Simulation summary

Compound & Symmetry & Case & Method & Remark & Common logarithm of the equilibrium Cl-to-host atom ratio in solid solution at 100 °C & Common logarithm of the equilibrium Cl-to-host atom ratio in solid solution at 400 °C & Common logarithm of the equilibrium Cl-to-host atom ratio in solid solution at 800 °C \\
\hline
IrSi & Pnma & Cl interstitial (Cl$_{\mathrm{i}}$), at 1 bar Cl$_{2}$, assuming no compound formation & RPBE on rescaled r2SCAN geometries & not checked against measurements; the small cell strains the interstitial, raising its energy & -71.8 & -41.8 & -27.9 \\
MoP & P-6m2 & Cl interstitial (Cl$_{\mathrm{i}}$), at 1 bar Cl$_{2}$, assuming no compound formation & PBEsol on rescaled r2SCAN geometries & not checked against measurements & -90.3 & -52.5 & -34.9 \\
Ti$_{2}$N & P4$_{2}$/mnm & Cl interstitial (Cl$_{\mathrm{i}}$), Cl kicks out one N and occupies its site, Cl$_{2}$ partial pressure of 1 bar, neglecting compound formation & r2SCAN+rVV10 on rescaled r2SCAN geometries & not checked against measurements; the lowest interstitial has a host atom off its site, which may take a high barrier to reach; in the undisturbed crystal it would dissolve less, bind to vacancies more strongly and perhaps move faster & -23.7 & -15.2 & -11.2 \\
TaSi$_{2}$ & P6$_{2}$22 & Cl interstitial (Cl$_{\mathrm{i}}$), at 1 bar Cl$_{2}$, assuming no compound formation & r2SCAN+rVV10 on rescaled r2SCAN geometries & not checked against measurements & -93.4 & -53.8 & -35.4 \\
TiC & Fm-3m & interstitial Cl, Cl takes a site of C and pushes that atom out, under 1 bar each of HCl and H2, if no compound forms & RPBE on rescaled r2SCAN geometries & not checked against measurements; the lowest interstitial has a host atom off its site, which may take a high barrier to reach & -69.3 & -40.2 & -26.6 \\
NbB2 & P6/mmm & interstitial Cl, under 1 bar of Cl2, if no compound forms & PBEsol on rescaled r2SCAN geometries & not checked against measurements; the real crystal is probably full of vacancies, unlike this ideal one; the small cell strains the interstitial, raising its energy & -154.9 & -88.1 & -57.1 \\
Ta$_{2}$C & P-3m1 & Cl interstitial (Cl$_{\mathrm{i}}$), Cl kicks out one C and occupies its site, Cl$_{2}$ partial pressure of 1 bar, neglecting compound formation & RPBE on rescaled r2SCAN geometries & not checked against measurements; the lowest interstitial has a host atom off its site, which may take a high barrier to reach; in the undisturbed crystal it would dissolve less, bind to vacancies more strongly and perhaps move faster & -70.1 & -40.8 & -27.1 \\
TiRu & Pm-3m & Cl interstitial (Cl$_{\mathrm{i}}$), at 1 bar Cl$_{2}$, assuming no compound formation & PBEsol on rescaled r2SCAN geometries & not checked against measurements & -69.9 & -40.9 & -27.4 \\